hexagonal Sc₂InO (10-10) surface in P6₃/mmc, no. 194 by r²SCAN → E_surf 1.10 J/m²
trigonal BaPbTeO₆ (2-1-12) surface in P312, no. 149 by r²SCAN → E_surf 0.80 J/m²
AgZn3GaS5 in P1, (011) surface by r²SCAN → E_surf 0.38 J/m²
Pd5Ge in C2/m, (110) surface by r²SCAN → E_surf 1.42 J/m²
orthorhombic Nb₂B₃ (101) surface in Cmcm, no. 63 by r²SCAN → E_surf 2.71 J/m²
double perovskite Sr₂AlTaO₆ (311) surface by r²SCAN → E_surf 1.47 J/m²
trigonal YMg₂Au₃ (10-13) surface in P-3m1, no. 164 by r²SCAN → E_surf 1.01 J/m²
monoclinic NiRhB (20-3) surface in C2/m, no. 12, nonmagnetic calculation by r²SCAN → E_surf 2.11 J/m²
L21 AgAuZn₂ (331) surface by r²SCAN → E_surf 1.01 J/m²
monoclinic ordered MgSiSb₁.₅P₀.₅ (31-1) surface in C2, no. 5 by r²SCAN (remark: may be polar) → E_surf 0.66 J/m²
tetragonal AgInGeSe₄ (101) surface in I-4, no. 82 by r2SCAN+rVV10 → E_surf 0.54 J/m²
monoclinic YSc₃O₆ (10-3) surface in P2₁/m, no. 11 by r²SCAN → E_surf 1.45 J/m²
Hf3Co8Cu in R3m, (01-12) surface by r²SCAN → E_surf 2.52 J/m²
Ba3Sr3Sb2N2 in P63/mmc, (10-12) surface by r2SCAN+rVV10 → E_surf 0.75 J/m²
defect chalcopyrite ZnIn₂Se₄ (103) surface by r2SCAN+rVV10 → E_surf 0.66 J/m²
CaCu5-type SrCu₅ (21-30) surface in P6/mmm, no. 191 by r²SCAN → E_surf 1.13 J/m²
monoclinic ordered TiGe₀.₅Si₀.₅ (100) surface in P2₁/m, no. 11 by r²SCAN → E_surf 1.64 J/m²
triclinic Cu₄Au₃Al₂ (210) surface in P-1, no. 2 by r²SCAN → E_surf 1.14 J/m²
tetragonal Tm₂Ru (211) surface in I4/mcm, no. 140 by r²SCAN → E_surf 1.06 J/m²
trigonal FeCoAl (11-20) surface in P3m1, no. 156 by r²SCAN → E_surf 2.18 J/m²
orthorhombic TaW₂ (113) surface in Fmmm, no. 69 by r2SCAN+rVV10 → E_surf 3.61 J/m²
Pm3CO2 in C2/c, (110) surface by r²SCAN → E_surf 1.20 J/m²
Sc3SiS2 in Immm, (105) surface by PBEsol → E_surf 0.93 J/m²
LaOsGe3 in I4mm, (101) surface by r²SCAN → E_surf 1.29 J/m²